Relaxed structures from a DFT study of the ligand transfer F* + NbCl5 → Cl* + NbFCl4, which hands Cl to a top Zn atom (originally bonded to 5 F) on ZnF2(110)

They can include metastable forms and reference structures, such as a clean host or a free molecule. Learned potentials proposed many of the starting structures, and made any amorphous part.

A slab (Cl5F96NbZn48), relaxed in r2SCAN+rVV10 with the first 40 atoms held:
150
Lattice="13.2354 0 0 6.6177 12.4841 0 0 0 27.5" pbc="T T F"
F 0.038 0 6
F 6.654 0 6
F 6.655 3.121 6
F 13.273 3.121 6
F 6.655 6.242 6
F 13.272 6.242 6
F 6.656 9.364 6
F 13.272 9.363 6
F 4.474 1.561 6.997
F 11.092 1.561 6.997
F 4.474 4.682 6.997
F 11.091 4.682 6.997
F 4.474 7.803 6.997
F 11.091 7.803 6.997
F 11.091 10.924 6.997
F 17.709 10.924 6.997
Zn 6.56 1.561 7.133
Zn 13.178 1.561 7.133
Zn 6.56 4.682 7.133
Zn 13.178 4.682 7.133
Zn 6.56 7.803 7.133
Zn 13.178 7.803 7.133
Zn 6.56 10.924 7.133
Zn 13.178 10.924 7.133
F 2.024 1.561 7.246
F 8.642 1.561 7.245
F 8.642 4.682 7.246
F 15.259 4.682 7.246
F 8.642 7.803 7.246
F 15.259 7.803 7.245
F 8.642 10.924 7.246
F 15.259 10.924 7.246
Zn 3.267 0 7.311
Zn 9.885 0 7.311
Zn 3.267 3.121 7.311
Zn 9.884 3.121 7.311
Zn 9.884 6.242 7.311
Zn 16.502 6.242 7.311
Zn 9.884 9.363 7.311
Zn 16.502 9.363 7.311
F 13.084 0.019 8.543
F 13.101 6.227 8.549
F 13.089 9.357 8.537
F 6.463 0.009 8.552
F 6.464 3.116 8.554
F 13.086 3.125 8.555
F 6.463 6.239 8.553
F 6.457 9.365 8.55
F 10.013 0.04 9.269
F 3.334 3.112 9.27
F 10.036 3.139 9.284
F 3.331 6.235 9.27
F 10.017 6.254 9.288
F 10 9.322 9.284
F 16.593 9.358 9.265
F 9.978 12.476 9.269
F 7.919 10.906 10.439
F 14.555 10.954 10.399
F 1.298 1.56 10.494
F 7.931 1.572 10.471
Zn 13.219 3.106 10.53
F 7.92 4.67 10.473
F 14.53 4.676 10.538
Zn 6.605 6.233 10.548
Zn 13.211 6.257 10.521
F 7.916 7.802 10.493
F 14.54 7.805 10.485
Zn 13.213 9.397 10.507
Zn 16.526 10.933 10.543
Zn 6.604 12.457 10.518
Zn 6.612 0.018 10.56
Zn 3.298 1.549 10.558
F 5.279 1.563 10.65
Zn 9.918 1.582 10.597
Zn 6.601 3.124 10.558
Zn 3.293 4.675 10.56
F 5.263 4.66 10.597
Zn 9.921 4.686 10.607
F 5.265 7.79 10.607
F 11.934 7.81 10.646
Zn 16.529 7.803 10.565
Zn 6.591 9.352 10.552
Zn 9.915 10.901 10.565
F 18.5 10.932 10.589
F 11.914 10.957 10.62
F 11.921 1.558 10.703
F 11.951 4.675 10.729
Zn 9.909 7.811 10.724
F 3.212 0.011 11.859
F 3.227 3.114 11.868
F 9.853 3.102 11.911
F 9.869 6.183 11.878
F 16.466 6.232 11.869
F 16.457 9.367 11.866
F 9.916 9.457 11.908
F 16.457 12.47 11.862
F 6.501 6.166 12.533
F 6.501 9.406 12.54
F 13.467 9.521 12.484
F 6.738 12.384 12.517
F 6.723 0.026 12.577
F 6.664 3.111 12.568
F 13.374 3.051 12.618
F 13.488 6.296 12.596
F 8.562 7.827 13.361
F 11.355 7.777 13.372
F 11.277 4.735 13.68
Zn 13.254 4.696 13.74
Zn 13.263 7.955 13.73
Zn 9.944 0.004 13.814
Zn 13.277 1.414 13.824
Zn 3.345 3.08 13.815
Zn 3.326 6.22 13.815
Zn 16.55 9.363 13.817
Zn 9.948 12.42 13.807
F 11.252 1.548 13.861
Zn 9.99 3.174 13.918
Zn 9.911 6.372 13.947
Zn 6.648 7.783 13.921
F 4.549 1.512 13.964
Zn 6.672 1.572 13.995
F 15.27 4.633 14.044
F 4.51 4.657 14.037
Zn 6.67 4.684 13.982
F 8.747 4.732 14.001
F 4.515 7.803 13.987
Zn 9.937 9.237 13.991
Zn 6.654 10.857 14.014
F 11.194 10.887 13.967
F 17.793 10.937 13.986
Zn 13.247 10.967 14.023
F 2.076 1.554 14.096
F 8.769 1.561 14.101
F 15.283 7.753 14.088
F 8.719 10.905 14.088
F 15.343 10.912 14.125
F 6.612 3.13 15.129
F 6.618 6.252 15.098
F 6.622 9.3 15.128
F 13.204 9.311 15.066
F 19.83 12.478 15.113
F 6.615 0.027 15.162
F 13.153 3.048 15.221
Cl 13.048 5.906 15.811
Cl 9.94 7.775 15.831
Cl 10.478 3.575 16.364
Nb 12.778 3.705 17.096
F 14.624 3.812 17.228
Cl 12.715 1.62 17.951
Cl 12.254 4.94 18.91

A slab (Cl5F96NbZn48), relaxed in r2SCAN+rVV10 with the first 40 atoms held:
150
Lattice="13.2354 0 0 6.6177 12.4841 0 0 0 27.5" pbc="T T F"
F 0.038 0 6
F 6.654 0 6
F 6.655 3.121 6
F 13.273 3.121 6
F 6.655 6.242 6
F 13.272 6.242 6
F 6.656 9.364 6
F 13.272 9.363 6
F 4.474 1.561 6.997
F 11.092 1.561 6.997
F 4.474 4.682 6.997
F 11.091 4.682 6.997
F 4.474 7.803 6.997
F 11.091 7.803 6.997
F 11.091 10.924 6.997
F 17.709 10.924 6.997
Zn 6.56 1.561 7.133
Zn 13.178 1.561 7.133
Zn 6.56 4.682 7.133
Zn 13.178 4.682 7.133
Zn 6.56 7.803 7.133
Zn 13.178 7.803 7.133
Zn 6.56 10.924 7.133
Zn 13.178 10.924 7.133
F 2.024 1.561 7.246
F 8.642 1.561 7.245
F 8.642 4.682 7.246
F 15.259 4.682 7.246
F 8.642 7.803 7.246
F 15.259 7.803 7.245
F 8.642 10.924 7.246
F 15.259 10.924 7.246
Zn 3.267 0 7.311
Zn 9.885 0 7.311
Zn 3.267 3.121 7.311
Zn 9.884 3.121 7.311
Zn 9.884 6.242 7.311
Zn 16.502 6.242 7.311
Zn 9.884 9.363 7.311
Zn 16.502 9.363 7.311
F 13.079 0.003 8.549
F 6.462 3.121 8.56
F 13.086 3.13 8.552
F 6.463 6.24 8.558
F 13.091 6.244 8.565
F 6.455 9.363 8.553
F 13.083 9.354 8.561
F 13.083 12.481 8.559
F 3.408 0.004 9.258
F 10.01 0.013 9.266
F 3.38 3.127 9.266
F 10.024 3.145 9.281
F 3.377 6.245 9.267
F 10.021 6.22 9.281
F 10.039 9.34 9.259
F 16.615 9.362 9.267
F 1.326 1.55 10.421
F 7.935 1.564 10.448
F 7.927 7.807 10.45
F 7.936 10.918 10.421
F 14.554 10.923 10.439
Zn 13.23 3.111 10.526
F 7.937 4.678 10.48
F 14.548 4.702 10.492
F 14.546 7.793 10.491
Zn 9.927 10.926 10.526
Zn 6.618 12.476 10.545
Zn 6.623 0.006 10.564
Zn 3.309 1.562 10.559
Zn 9.926 1.575 10.575
Zn 6.615 3.121 10.562
Zn 3.306 4.685 10.559
Zn 6.615 6.239 10.554
Zn 13.227 6.247 10.572
Zn 9.92 7.782 10.575
Zn 16.539 7.805 10.559
Zn 6.607 9.362 10.551
Zn 13.227 9.372 10.551
Zn 16.539 10.929 10.555
F 11.92 1.548 10.657
F 5.292 1.556 10.662
F 5.287 4.678 10.65
Zn 9.928 4.674 10.655
F 11.933 4.695 10.702
F 5.284 7.803 10.651
F 11.926 7.793 10.714
F 11.919 10.933 10.666
F 18.522 10.926 10.651
F 9.855 9.393 11.809
F 9.839 12.482 11.844
F 3.228 3.124 11.856
F 9.86 3.079 11.9
F 16.466 6.245 11.86
F 9.819 6.267 11.889
F 16.447 9.36 11.864
F 16.443 12.473 11.853
F 13.429 3.062 12.504
F 6.69 9.379 12.55
F 6.778 12.446 12.547
F 6.777 0.007 12.572
F 6.7 3.103 12.565
F 6.666 6.238 12.55
F 13.4 9.404 12.556
F 13.42 6.276 12.679
F 11.276 4.733 13.582
Zn 3.371 0 13.795
Zn 9.966 -0.001 13.804
Zn 3.367 3.111 13.806
Zn 3.346 6.232 13.807
F 11.237 7.849 13.798
Zn 9.966 9.384 13.759
Zn 16.56 9.356 13.815
F 11.252 1.519 13.853
Zn 13.312 1.479 13.944
F 4.611 1.556 13.902
Zn 10.062 3.135 13.921
F 8.741 4.626 13.939
Zn 13.278 4.587 13.86
Zn 9.936 6.247 13.899
F 4.552 7.802 13.939
F 8.707 7.884 13.878
Zn 13.255 7.861 13.934
F 11.227 10.927 13.89
F 17.815 10.914 13.905
Zn 6.711 1.572 14.005
F 4.577 4.677 13.954
Zn 6.691 4.67 13.98
Zn 6.659 7.794 13.962
Zn 6.668 10.888 13.995
Zn 13.296 10.948 14.003
F 2.158 1.552 14.104
F 15.346 4.677 14.065
F 15.321 7.771 14.137
F 8.763 10.937 14.098
F 15.369 10.912 14.134
F 8.791 1.554 14.15
F 13.257 3.057 15.044
F 6.601 0.011 15.147
F 6.607 3.128 15.144
F 6.634 6.239 15.11
F 6.59 9.333 15.132
F 13.215 9.358 15.13
F 6.612 12.443 15.135
Cl 13.039 6.054 15.772
F 10.693 3.736 15.904
Cl 9.771 6.486 16.27
Nb 11.22 4.882 17.397
Cl 12.922 3.509 17.972
Cl 9.587 4.004 18.677
Cl 11.769 6.559 18.848

A slab (ClF95Zn48), relaxed in r2SCAN+rVV10 with the first 40 atoms held:
144
Lattice="13.2354 0 0 6.6177 12.4841 0 0 0 27.5" pbc="T T F"
F 0.038 0 6
F 6.654 0 6
F 6.655 3.121 6
F 13.273 3.121 6
F 6.655 6.242 6
F 13.272 6.242 6
F 6.656 9.364 6
F 13.272 9.363 6
F 4.474 1.561 6.997
F 11.092 1.561 6.997
F 4.474 4.682 6.997
F 11.091 4.682 6.997
F 4.474 7.803 6.997
F 11.091 7.803 6.997
F 11.091 10.924 6.997
F 17.709 10.924 6.997
Zn 6.56 1.561 7.133
Zn 13.178 1.561 7.133
Zn 6.56 4.682 7.133
Zn 13.178 4.682 7.133
Zn 6.56 7.803 7.133
Zn 13.178 7.803 7.133
Zn 6.56 10.924 7.133
Zn 13.178 10.924 7.133
F 2.024 1.561 7.246
F 8.642 1.561 7.245
F 8.642 4.682 7.246
F 15.259 4.682 7.246
F 8.642 7.803 7.246
F 15.259 7.803 7.245
F 8.642 10.924 7.246
F 15.259 10.924 7.246
Zn 3.267 0 7.311
Zn 9.885 0 7.311
Zn 3.267 3.121 7.311
Zn 9.884 3.121 7.311
Zn 9.884 6.242 7.311
Zn 16.502 6.242 7.311
Zn 9.884 9.363 7.311
Zn 16.502 9.363 7.311
F 13.079 3.137 8.542
F 13.097 9.348 8.536
F 6.465 0.01 8.553
F 13.086 0.007 8.553
F 6.466 3.119 8.554
F 6.463 6.242 8.554
F 13.101 6.235 8.556
F 6.462 9.36 8.554
F 9.998 0.02 9.264
F 3.345 3.116 9.271
F 10.028 3.145 9.271
F 3.327 6.24 9.271
F 10.021 6.281 9.293
F 10.002 9.313 9.29
F 16.577 9.353 9.27
F 9.998 12.473 9.265
F 1.312 1.542 10.427
F 14.557 10.958 10.391
F 7.932 1.577 10.467
Zn 13.224 3.087 10.501
F 7.922 4.682 10.46
F 14.528 4.69 10.532
Zn 6.6 6.239 10.549
Zn 13.205 6.238 10.54
F 7.925 7.797 10.512
Zn 13.213 9.401 10.491
F 7.916 10.914 10.465
Zn 6.609 0.02 10.564
Zn 3.299 1.55 10.564
F 11.903 1.544 10.634
Zn 9.916 1.571 10.564
Zn 6.603 3.131 10.556
Zn 3.292 4.674 10.56
F 5.263 4.663 10.604
Zn 9.92 4.707 10.562
F 5.265 7.795 10.608
F 14.524 7.78 10.56
Zn 16.526 7.803 10.566
Zn 6.596 9.356 10.55
Zn 9.913 10.9 10.56
Zn 16.528 10.933 10.558
F 18.5 10.935 10.607
F 11.915 10.955 10.608
Zn 19.84 12.467 10.563
F 5.282 1.573 10.659
F 11.946 4.677 10.725
F 11.943 7.797 10.678
Zn 9.914 7.807 10.764
F 3.219 0.007 11.852
F 9.836 0.004 11.868
F 3.197 3.123 11.876
F 9.885 3.123 11.859
F 9.896 6.145 11.915
F 16.469 6.233 11.865
F 16.451 9.366 11.869
F 9.92 9.46 11.914
F 13.368 2.973 12.497
F 6.516 6.172 12.534
F 6.513 9.408 12.533
F 13.474 9.561 12.456
F 6.728 0.03 12.576
F 6.71 3.132 12.562
F 6.711 12.47 12.576
F 13.413 6.185 12.73
F 8.581 7.819 13.386
F 11.355 7.787 13.355
Zn 13.27 7.979 13.628
Zn 13.255 4.501 13.74
Zn 9.94 0.024 13.824
Zn 3.314 3.093 13.83
Zn 9.978 3.178 13.811
Zn 3.334 6.23 13.809
Zn 16.548 9.377 13.822
Zn 9.952 12.43 13.803
F 4.563 1.533 13.914
F 11.202 1.597 13.938
Zn 6.651 7.798 13.917
Zn 13.272 1.481 14.032
Zn 6.655 1.583 13.991
F 4.511 4.652 14.006
Zn 6.664 4.687 13.985
F 11.274 4.746 13.991
Zn 9.912 6.376 13.985
F 4.506 7.813 14
Zn 9.948 9.249 14.006
Zn 6.655 10.888 13.996
F 11.202 10.899 13.974
F 17.783 10.949 13.958
Zn 13.249 10.977 14.038
F 2.112 1.539 14.123
F 8.751 1.592 14.089
F 8.768 4.695 14.079
F 15.27 4.702 14.108
F 15.265 7.759 14.051
F 8.728 10.902 14.071
F 15.339 10.925 14.137
F 13.203 9.283 15.021
F 6.58 3.138 15.128
F 13.226 3.14 15.077
F 6.635 6.261 15.088
F 6.624 9.317 15.106
F 6.618 0.04 15.166
F 19.804 12.434 15.17
Cl 10.023 7.781 15.845
